DFT results

Sn impurity at the Σ9 (114)[1-10] symmetric tilt grain boundary in face-centered cubic Rh, one impurity atom per 1.23 nm² | RPBE (remark: the same calculation in r2SCAN missed its lab check) | solute segregation energy to the lowest-energy site from a substitutional site in bulk Rh (negative if bound) -0.60 eV